First-principles data

Sr2Mg3O5 [Immm], -0.8% uniaxial strain along [001] by HSE06 hybrid DFT (remark: without LO-TO splitting) -> highest optical phonon frequency at Γ 628 cm-1
CsGaBr3 [C2/m] by DFT (PBEsol) -> atomic volume 38.3 Å^3/atom
Li2TlPO4 [I-42m] by HSEsol -> computed lowest direct band-gap energy E_dir 4.471 eV, hole conductivity effective mass (directional harmonic mean) 0.872 m₀, single-crystal elastic constant C11 99.09 GPa, single-crystal elastic constant C12 75.60 GPa, single-crystal elastic constant C13 42.63 GPa, single-crystal elastic constant C33 98.05 GPa
1T-vanadium(IV) selenide by DFT-LDA -> N(E) within ~0.2 eV of E_F 0.748 states/eV per atom, mean Fermi speed 3.248 10⁵ m/s, max. atomic spin moment m_s 0.000 μB, spin polarisation in the vicinity of the Fermi level 0.88 %
HgPbF6 [R-3] by HSE06 hybrid DFT (remark: doubtful: it relaxed to a cell whose proportions differ from the given one's by over 8%) -> lowest zone-centre optic mode frequency (negative when imaginary) 65.67 cm-1
NbMo4Si [Amm2], ε_[001] = +2%, uniaxial by DFT (PBEsol) -> N(E) within ~0.2 eV of E_F 0.808 states/eV per atom, ΔE vs. the undeformed cell 4.085 meV per atom, tension-positive uniaxial stress 4.365 GPa
γ′-TiCo3, +0.75% equibiaxial strain in (001) by r2SCAN meta-GGA (remark: doubtful) -> net magnetization 0.70 μ_B/atom
ordered KAuSe1.5S0.5 [Amm2] by HSE06 hybrid DFT -> atomic volume 27.9 Å^3/atom
B1 gallium mononitride, ε_biax = +4.5% in the (110) plane, all other strains zero by r2SCAN meta-GGA -> lowest zone-centre optic mode frequency (negative when imaginary) -149.7 cm-1
Cr3WSb8 [P422] by DFT (PBEsol) -> lowest zone-centre optic mode frequency (negative when imaginary) 63.80 cm-1
Pb2CoZnO2Se2 [P3m1] by HISS (remark: not the ground state) -> net magnetization 0.38 μ_B/atom
ordered CdGe0.5Si0.5As2 [I-4], P = 6 GPa by PET-OMAD-S (machine-learned potential) (remark: without LO-TO splitting) -> highest optical phonon frequency at Γ 413 cm-1